DFT results

HSE06 predicts that Si on Hf's site next to interstitial H in HfO2 in Pca21 (charge 0, spin 1/2, about C1 symmetry, nucleus: O with 1 Si at 1.66 Å and 2 Hf at 2.10 to 2.26 Å, 1.66 Å from the atom with the most spin) (remark: this charge is never the stable one; the electron may be partly the host's own; the sign means little, as η is near 1) has a quadrupole coupling eQVzz/h of ¹⁷O of -3.47 MHz and a field-gradient asymmetry η of 0.95.
HSE06 gives vanadium (V, which isn't a vacancy) on Ti's site in anatase TiO2 in I41/amd (charge 0, spin 1/2, about Cs symmetry, nucleus: Ti with 6 O at 1.90 to 1.99 Å, 3.77 Å from the atom with the most spin, mean of 2 alike) a net spin on the atom (in its Voronoi cell) of 0.005 electrons and a net d spin on the atom (in its PAW sphere) of 0.005 electrons.
HSE06 gives a Si atom (bonded to 3 O at 1.62 to 1.63 Å and 1 Si at 2.40 Å; 1.2 Å from the defect's centre; 2.9 Å into the amorphous SiO2 from the interface) at an O vacancy (charge 0; 1.9 Å into the amorphous SiO2 from the interface) in a stack of layer of (100)-oriented o-Hf0.5Zr0.5O2 with an amorphous SiO2 underlayer (remark: one small model of the interface; the alloy is an ordered stand-in) an intrinsic-atomic-orbital (IAO) charge of Si (ground state) of 1.43 e.
ωB97M-V/C-PCM//B3LYP-D4 gives the aqueous cleavage of the Ge-Ge bond of Ge(OGeH3)3-GeH3 (a cluster model of germanium under its native oxide) by HF (3 further explicit waters, etchant at 1 mol/L, associative path) (remark: this method missed its lab check; the change with temperature is unreliable; ωB97M-V's barriers for Ge and SiGe are far above those from measured etch rates) a log10 of the Eyring rate per bond in s⁻¹ (80 °C, 1 mol/L of etchant) of -13.9.
r²SCAN with semicore states predicts that an O atom (bonded to 2 In and 1 Zn at 1.94 to 2.23 Å) in amorphous indium zinc oxide with an atomic In:Zn ratio of 1:1 (defect-free, quenched sample 7) (remark: such values missed their lab check; a learned potential made the glass) has a quadrupole coupling C_Q of ¹⁷O of -5.17 MHz.
HSE06 predicts that a defect pair of Cu at an interstitial site and C substituting for O in α-aluminium oxide (in its lowest form at each charge) (remark: the spin is unsure; the supercell may bias an open shell's anisotropy; not checked against measurements) has a transition level above the valence band top at a hydrostatic volume change of -1.5% (+1/0) of 3.612 eV, a transition level above the valence band top at a hydrostatic volume change of +1.5% (+1/0) of 3.571 eV, a transition level above the valence band top at -2% biaxial strain in the (001) plane (+1/0) of 3.663 eV, a transition level above the valence band top at +2% biaxial strain in the (001) plane (+1/0) of 3.325 eV, a transition level above the valence band top at -1% strain under uniaxial stress along [100] in the most favourable orientation (+1/0) of 3.591 eV and a transition level above the valence band top at +1% strain under uniaxial stress along [100] in the most favourable orientation (+1/0) of 3.532 eV.
r²SCAN gives an O-vacancy defect near the SiO2/Si(001) interface, structure 3 (1.8 Å into the amorphous SiO2 from interface 1) (remark: one site in one model; shallow levels aren't counted) a stable charge across the gap of Si of 0.00 e.
r²SCAN+rVV10 predicts that one Ni atom on free-standing monolayer h-BN with a four-atom hole (one N and its three neighbours) whose 6 rim atoms each carry one H (remark: not checked against measurements; assumes that the spin changes freely) has a barrier to pass through the sheet from where it lands of 0.56 eV.
PBEsol ΔSCF on r²SCAN+rVV10 geometries gives a Co atom (bonded to 4 C, and to Ir of the surface) of intact adsorbed dicobalt hexacarbonyl tert-butylacetylene on bare Ir(111) (coverage 0.63 per nm²) (remark: its lab check passed, but had no case like this; partly dissociated, with a bond stretched by over 18%; its calibration, in a metal, may not carry over; at best metastable, as a reacted form is lower; less sure for a transition metal in a compound) a core-level Co 2p3/2 binding energy (from the Fermi level, calibrated to one measured line) of 778.78 eV.
r²SCAN+rVV10//rev-vdW-DF2 predicts that the reaction Co(CO)3(NO)(g) + 2 SiH4(g) → CoSi2(s) + 3 CO(g) + 3 H2(g) + 1/2 N2(g) + H2O(g) (remark: this method missed its lab check, putting depositions too far uphill) has an electronic reaction energy of -1.47 eV, a reaction free energy with each gas at 1 bar (200 °C) of -4.21 eV, a reaction free energy with each gas at 1 bar (300 °C) of -4.75 eV and a reaction free energy with each gas at 1 bar (400 °C) of -5.30 eV.
HSE06 gives F interstitial in a stack of monoclinic HfO2(010) between two TiN(001) electrodes with 7.5 more O per nm² (2.4 Å inside the electrode from interface 1, 9.4×10¹³ per cm²) (remark: one site in one model; the defect moves or rebonds away from this site) a Bader charge of the F atom of -0.89 e.
ωB97M-V//ωB97X-D3(BJ) gives the gas-phase dissociation CoCp(CO)(N2)⁻ (in loosely held pieces) → Co(CO)(N2) + Cp⁻ (remark: not checked against measurements; the double hybrid and the other functionals disagree; spin-contaminated) a dissociation energy at 0 K of 1.98 eV.
HSE06 on r²SCAN geometries gives an O atom (bonded to 4 Zn; 3.31 Å from the defect) at interstitial H (charge -1; as H on metal; nearest metals Zn at 1.6 Å, Zn at 1.7 Å, Zn at 2.7 Å, In at 2.9 Å and Zn at 3.2 Å) in amorphous indium zinc oxide with an atomic In:Zn ratio of 1:3 (remark: such values missed their lab check; a learned potential made the glass; usually not the lowest form at this charge; includes a lasting rearrangement of the glass) a quadrupole coupling C_Q of ¹⁷O of -1.55 MHz.
r²SCAN molecular dynamics gives a PKA on the B sublattice of BN (boron nitride) (hexagonal BN structure, bonded to 3 N, 192-atom cell at 0 K, at r2SCAN+rVV10's lattice, kicked about 3° off [0001], 88° from pointing at a bonded neighbour, on a line that passes 0.2 Å from the N atom 3.2 Å ahead) (remark: not checked against measurements) a threshold displacement energy (for any lasting damage) of 37.4 eV and a threshold displacement energy (for a Frenkel pair, not necessarily of the struck atom) of 37.4 eV.
RPBE//r²SCAN+rVV10 predicts that the reaction O-H* + Ti(NMe2)4 → O-Ti(NMe2)3* + HNMe2 (first ligand exchange) on hydroxylated monoclinic ZrO2(001), with 7.5 bridging OH per nm² (1.07 nm² cell) (remark: not checked against measurements; crowded by its periodic images) has an adsorption energy before reaction (negative if bound) of 1.84 eV.
PBEsol on HSE06 geometries gives an N vacancy (charge +1; 4.3 Å into the amorphous Si3N4 from the interface; nearest its centre are Si at 1.6 Å, Si at 1.7 Å and Si at 2.6 Å) in a stack of Si3N4 on Si(001) (remark: atoms' shifts narrowly missed their lab check; one small model of the interface) an initial-state N 1s binding-energy shift caused by the defect (one atom 2.9 Å from the defect's centre, the 3rd highest in value of 4 sorts there) of 0.37 eV, an initial-state N 1s binding-energy shift caused by the defect (one atom 2.9 Å from the defect's centre, the 2nd highest in value of 4 sorts there) of 0.51 eV, an initial-state N 1s binding-energy shift caused by the defect (one atom 2.9 Å from the defect's centre, the highest in value of 4 sorts there) of 1.29 eV, an initial-state N 1s binding-energy shift caused by the defect (one atom 3.0 Å from the defect's centre) of 0.36 eV, an initial-state N 1s binding-energy shift caused by the defect (one atom 3.1 Å from the defect's centre) of 0.45 eV and an initial-state Si 2p binding-energy shift caused by the defect (one atom 3.3 Å from the defect's centre, the lower in value of 2 sorts there) of 0.61 eV.